First-principles data

AgCrS₄Zr [Imma, orthorhombic] / r2SCAN / energy above hull 6 meV/atom / cohesive energy 4.60 eV/atom / density 4.37 g/cm³
Ba₂La₂Mn₄O₁₁ [Cmmm, orthorhombic] / r2SCAN+U / energy above hull 0.0 meV/atom / density 6.40 g/cm³